Simulation summary

Q: What does HSE06 give for the point defect Be$_{\mathrm{Al}}$ in aluminium antimonide (AlSb) (F$\bar{4}$3m) (using elemental reference phases for the atomic chemical potentials) (remark: not checked against measurements)?
A: The defect formation energy with E$_{F}$ halfway between the VBM and CBM is 0.52 eV, the stable charge state q at midgap E$_{F}$ is -1 e and the ΔE$_{f}$(q = -1) with the Fermi energy at the VBM is 1.40 eV.

Q: What does r²SCAN with HSE06 band edges give for the point defect Ge$_{\mathrm{Ba}}$ in rhombohedral barium metatitanate (R3m) (using elemental reference phases for the atomic chemical potentials) (remark: not checked against measurements)?
A: The defect formation energy with E$_{F}$ halfway between the VBM and CBM is 5.29 eV and the stable charge state q at midgap E$_{F}$ is 0.00 e.

Q: What does HSE06 give for the point defect P$_{\mathrm{O}}$ in YAG (yttrium aluminium garnet) (Ia$\bar{3}$d) (using elemental reference phases for the atomic chemical potentials) (remark: not checked against measurements)?
A: The defect formation energy with E$_{F}$ halfway between the VBM and CBM is 8.33 eV, the stable charge state q at midgap E$_{F}$ is 1 e, the ΔE$_{f}$(q = +3) with the Fermi energy at the VBM is -0.88 eV, the ΔE$_{f}$(q = +1) with the Fermi energy at the VBM is 5.18 eV and the ΔE$_{f}$(q = -1) with the Fermi energy at the VBM is 12.73 eV.

Q: What does r²SCAN with HSE06 band edges give for the point defect Br$_{\mathrm{O}}$ in rutile titanium(IV) oxide (using elemental reference phases for the atomic chemical potentials) (remark: not converged with the cell's size; not checked against measurements)?
A: The defect formation energy with E$_{F}$ halfway between the VBM and CBM is 4.46 eV and the stable charge state q at midgap E$_{F}$ is 1 e.

Q: What does rev-vdW-DF2 with HSE06 band edges give for Br on Te's site in trigonal Te (P3121) (with the pure elements as reservoirs) (remark: an unsure finite-size correction; not checked against measurements)?
A: The defect formation energy with E$_{F}$ halfway between the VBM and CBM is -0.01 eV and the stable charge state q at midgap E$_{F}$ is 1 e.

Task: estimate the r²SCAN+rVV10 with HSE06 band edges result for the point defect B$_{\mathrm{S}}$ in molybdenite (moly disulfide) (P6$_{3}$/mmc) (using elemental reference phases for the atomic chemical potentials) (remark: not checked against measurements).
Answer: defect formation energy with E$_{F}$ halfway between the VBM and CBM 3.53 eV and stable charge state q at midgap E$_{F}$ -1 e

Task: estimate the r²SCAN with HSE06 band edges result for Ba on Al's site in zinc-blende AlAs (F-43m) (with the pure elements as reservoirs) (remark: not converged with the cell's size; not checked against measurements).
Answer: defect formation energy with E$_{F}$ halfway between the VBM and CBM 1.85 eV and stable charge state q at midgap E$_{F}$ 0.00 e

Q: What does r²SCAN+rVV10 with HSE06 band edges give for interstitial Al in zinc-blende InP (F-43m) (with the pure elements as reservoirs) (remark: a lower state may be missing; an unsure finite-size correction; not checked against measurements)?
A: The defect formation energy with E$_{F}$ halfway between the VBM and CBM is 1.81 eV and the stable charge state q at midgap E$_{F}$ is 3 e.

Q: What does r²SCAN+rVV10 with HSE06 band edges give for the point defect P$_{\mathrm{Se}}$ in 2H-molybdenum(IV) selenide (P6$_{3}$/mmc) (using elemental reference phases for the atomic chemical potentials) (remark: not checked against measurements)?
A: The defect formation energy with E$_{F}$ halfway between the VBM and CBM is 0.99 eV and the stable charge state q at midgap E$_{F}$ is -1 e.

Q: What does rev-vdW-DF2 with HSE06 band edges give for the point defect B$_{\mathrm{i}}$ in zeta-diniobium pentoxide (using elemental reference phases for the atomic chemical potentials) (remark: a lower state may be missing; not checked against measurements)?
A: The defect formation energy with E$_{F}$ halfway between the VBM and CBM is -4.29 eV and the stable charge state q at midgap E$_{F}$ is 3 e.

Q: What does HSE06 give for the point defect S$_{\mathrm{N}}$ in α-trisilicon tetranitride (P31c) (6c site, 3 silicon neighbours, average distance 1.73 Å, chemical potentials fixed at the pure-element values) (remark: not checked against measurements)?
A: The defect formation energy with E$_{F}$ halfway between the VBM and CBM is 4.00 eV, the stable charge state q at midgap E$_{F}$ is 1 e, the ΔE$_{f}$(q = +1) with the Fermi energy at the VBM is 0.94 eV, the ΔE$_{f}$(q = -1) with the Fermi energy at the VBM is 9.32 eV and the ΔE$_{f}$(q = -3) with the Fermi energy at the VBM is 19.65 eV.

Task: estimate the rev-vdW-DF2 with HSE06 band edges result for the point defect Mg$_{\mathrm{Cd}}$ in zinc-blende cadmium monosulfide (F$\bar{4}$3m) (using elemental reference phases for the atomic chemical potentials) (remark: not checked against measurements).
Answer: defect formation energy with E$_{F}$ halfway between the VBM and CBM -1.70 eV and stable charge state q at midgap E$_{F}$ 0.00 e

Q: What does HSE06 give for the point defect B$_{\mathrm{i}}$ in magnesium aluminium oxide spinel (using elemental reference phases for the atomic chemical potentials) (remark: a lower state may be missing; not checked against measurements)?
A: The defect formation energy with E$_{F}$ halfway between the VBM and CBM is 3.73 eV, the stable charge state q at midgap E$_{F}$ is 3 e, the ΔE$_{f}$(q = +3) with the Fermi energy at the VBM is -7.05 eV, the ΔE$_{f}$(q = +1) with the Fermi energy at the VBM is 1.99 eV, the ΔE$_{f}$(q = 0) with the Fermi energy at the VBM is 7.26 eV and the ΔE$_{f}$(q = -1) with the Fermi energy at the VBM is 13.09 eV.

Task: estimate the r²SCAN with HSE06 band edges result for the point defect Al$_{\mathrm{i}}$ in B-ditantalum pentoxide (C2/c) (using elemental reference phases for the atomic chemical potentials) (remark: a lower state may be missing; not checked against measurements).
Answer: defect formation energy with E$_{F}$ halfway between the VBM and CBM -5.62 eV and stable charge state q at midgap E$_{F}$ 3 e

Task: estimate the rev-vdW-DF2 with HSE06 band edges result for the point defect Ba$_{\mathrm{Ga}}$ in IGZO (ZnInGaO$_{4}$) (R3m) (using elemental reference phases for the atomic chemical potentials) (remark: not converged with the cell's size; not checked against measurements).
Answer: defect formation energy with E$_{F}$ halfway between the VBM and CBM 2.65 eV and stable charge state q at midgap E$_{F}$ -1 e

Task: estimate the r²SCAN with HSE06 band edges result for the point defect Ca$_{\mathrm{C}}$ in cubic diamond (carbon) (using elemental reference phases for the atomic chemical potentials) (remark: not converged with the cell's size; not checked against measurements).
Answer: defect formation energy with E$_{F}$ halfway between the VBM and CBM 16.01 eV and stable charge state q at midgap E$_{F}$ -1 e

Q: What does rev-vdW-DF2 with HSE06 band edges give for the point defect Ar$_{\mathrm{i}}$ in cubic diindium trioxide (using elemental reference phases for the atomic chemical potentials) (remark: a lower state may be missing; not checked against measurements)?
A: The defect formation energy with E$_{F}$ halfway between the VBM and CBM is 5.07 eV and the stable charge state q at midgap E$_{F}$ is 0.00 e.

Task: estimate the r²SCAN+rVV10 with HSE06 band edges result for a substitutional rhenium impurity at the tin site in α-tin monoxide (with the pure elements as reservoirs) (remark: an unsure finite-size correction; not checked against measurements).
Answer: defect formation energy with E$_{F}$ halfway between the VBM and CBM 3.68 eV and stable charge state q at midgap E$_{F}$ 0.00 e

Q: What does HSE06 give for the point defect Zn$_{\mathrm{Al}}$ in In$_{3}$AlAs$_{4}$ (P$\bar{4}$3m) (ordered structure, atoms exchanged with the bulk elements) (remark: not checked against measurements)?
A: The defect formation energy with E$_{F}$ halfway between the VBM and CBM is 0.97 eV, the stable charge state q at midgap E$_{F}$ is -1 e and the ΔE$_{f}$(q = -1) with the Fermi energy at the VBM is 1.49 eV.

Q: What does r²SCAN with HSE06 band edges give for Pb on Hf's site in monoclinic HfO2 (P21/c) (with the pure elements as reservoirs) (remark: not checked against measurements)?
A: The defect formation energy with E$_{F}$ halfway between the VBM and CBM is 8.98 eV and the stable charge state q at midgap E$_{F}$ is 0.00 e.

Q: What does rev-vdW-DF2 with HSE06 band edges give for the point defect Al$_{\mathrm{i}}$ in anosovite-type tritantalum pentanitride (using elemental reference phases for the atomic chemical potentials) (remark: a lower state may be missing; not checked against measurements)?
A: The defect formation energy with E$_{F}$ halfway between the VBM and CBM is -1.66 eV and the stable charge state q at midgap E$_{F}$ is 3 e.

Task: estimate the r²SCAN with HSE06 band edges result for interstitial Cl in 3C-SiC (F-43m) (with the pure elements as reservoirs) (remark: a lower state may be missing; not checked against measurements).
Answer: defect formation energy with E$_{F}$ halfway between the VBM and CBM 8.23 eV and stable charge state q at midgap E$_{F}$ 1 e

Task: estimate the HSE06 result for Re on W's site in 2H-WSe2 (P63/mmc) (with the pure elements as reservoirs) (remark: a hybrid suits this metal reservoir poorly; not checked against measurements).
Answer: defect formation energy with E$_{F}$ halfway between the VBM and CBM 1.21 eV, stable charge state q at midgap E$_{F}$ 1 e, ΔE$_{f}$(q = +1) with the Fermi energy at the VBM 0.45 eV, ΔE$_{f}$(q = 0) with the Fermi energy at the VBM 1.47 eV and ΔE$_{f}$(q = -1) with the Fermi energy at the VBM 2.90 eV

Q: What does r²SCAN with HSE06 band edges give for the point defect Au$_{\mathrm{Zr}}$ in hafnium zirconate (HfZrO$_{4}$) (Cmmm) (using elemental reference phases for the atomic chemical potentials) (remark: not checked against measurements)?
A: The defect formation energy with E$_{F}$ halfway between the VBM and CBM is 11.58 eV and the stable charge state q at midgap E$_{F}$ is -1 e.